| formula | symmetry | expt. | method | ΔHf [eV atom⁻¹] |
|---|---|---|---|---|
| TbMg7 | Im-3m | - | DFT (PBE) | 0.00 |
| RhO(OH) | Pmn21 | - | r²SCAN+U | -1.09 |
| Be7BP3 | R3m | - | r²SCAN+rVV10 | -0.18 |
| MnVSe2 | Fd-3m | - | r2SCAN meta-GGA | -0.93 |
| Fe3O4 | Pmma | Fe3O4 (Fd-3m): formation enthalpy = -1118.4 kJ/mol | r2SCAN meta-GGA | -1.59 |
| P4O7 | P-1 | - | r²SCAN+D4 | -1.79 |
| La2SnI2 | R-3m | - | r²SCAN+rVV10 | -1.42 |
| VIrSi | F-43m | - | r2SCAN meta-GGA | -0.74 |
| Li3RhSi | R-3m | - | r²SCAN+rVV10 | -0.43 |
| Cs2CuInBr6 | I4/mmm | - | HSEsol | -1.28 |
| SrCaSe2 | I41/amd | - | HSE06 hybrid DFT | -2.22 |
| TlGaS2 | I4/mcm | - | r²SCAN+rVV10 | -0.74 |
| AlV(OH)6 | P1 | - | r²SCAN+U+rVV10 | -1.76 |
| HfTiN2 | R-3m | - | r2SCAN meta-GGA | -1.89 |
| Na3La2Sb3 | R-3m | - | r²SCAN+rVV10 | -0.99 |
| MgIr2Zn | Fm-3m | - | r2SCAN meta-GGA | -0.22 |
| CuMo2Cl7 | P21/m | - | r2SCAN meta-GGA | -1.06 |
| SrCaF4 | P21/m | - | r2SCAN meta-GGA | -4.20 |
| CaNiSn | P21/c | - | r2SCAN meta-GGA | -0.48 |
| Mg5TeSe3S | P1 | - | r²SCAN+rVV10 | -1.39 |
| Zr3Ti2As3 | P63/mcm | - | r2SCAN meta-GGA | -1.06 |
| Sc5Mg3Pt2Cd2 | F-43m | - | r2SCAN meta-GGA | -0.62 |
| NiTa3S6 | P63/mcm | - | r²SCANh | -1.22 |
| NaZn2InSe4 | R-3m | - | r2SCAN meta-GGA | -0.91 |
| HfB2O5 | I41/amd | - | r2SCAN meta-GGA | -2.94 |
| Lu3FeOs5 | R-3m | - | DFT-LDA | -0.31 |
| Rh2PtAl2 | P4/mmm | - | r2SCAN meta-GGA | -0.91 |
| KBiTe2 | R-3m | - | HSE06 hybrid DFT | -0.69 |
| Hf(AsO4)Cl | P4/n | - | r2SCAN meta-GGA | -2.25 |
| LiLa2BiO6 | P21/c | - | r2SCAN meta-GGA | -2.57 |
| (SBr2)(POBr3) | P21/m | - | r²SCAN+D4 | -0.48 |
| LaYCu2Ge2H2 | P-3m1 | - | r2SCAN meta-GGA | -0.65 |